DFT results

Compound  Space group  Case  Functional  Result
cuprite (Cu₂O)  -  cobalt in an interstitial position  HSE06  Co–O nearest-neighbour bond length for charge +1 1.86 Å; Co–O nearest-neighbour bond length for charge 0 1.86 Å
wurtzite BeO  P63mc  Co on Be's site  HSE06  Co–O nearest-neighbour bond length for charge +1 1.80 Å; Co displacement from the ideal lattice site, charge state +1 0.07 Å; Co–O nearest-neighbour bond length for charge 0 1.88 Å; Co displacement from the ideal lattice site, charge state 0 0.03 Å; Co–O nearest-neighbour bond length for charge -1 1.91 Å; Co displacement from the ideal lattice site, charge state -1 0.10 Å
monoclinic HfO₂  -  cobalt in an interstitial position  r2SCAN  Co–O nearest-neighbour bond length for charge +4 1.77 Å; Co–O nearest-neighbour bond length for charge +3 1.83 Å; Co–O nearest-neighbour bond length for charge +2 1.88 Å; Co–O nearest-neighbour bond length for charge 0 1.91 Å; Co–O nearest-neighbour bond length for charge -1 1.88 Å